DFT results

cubic MgO6Pb2Te by r2SCAN → E_form -1.61 eV per atom
In2Sc3Se4 (space group P-3m1, no. 164) by r²SCAN+rVV10 → E_form -1.40 eV per atom